{"compound": "SrFe2N3", "space_group": "P2_1/c", "method": "DFT (r2SCAN)", "volume [Å³ per atom]": 15.0}
{"compound": "La2Ti2Ge2O11", "space_group": "C2/m", "method": "DFT (r2SCAN)", "density [g/cm³]": 5.85, "cohesive energy [eV/atom]": 6.24}
{"compound": "Mn3F8", "space_group": "P2_1/c", "method": "r2SCAN+U+rVV10", "bipolar splitting [eV]": 0.00}
{"compound": "LaCo4Mn3O12", "space_group": "Im-3", "method": "DFT-PBE", "density [g/cm³]": 6.33, "energy above competing phases [meV/atom]": 92, "cohesive energy [eV/atom]": 5.22}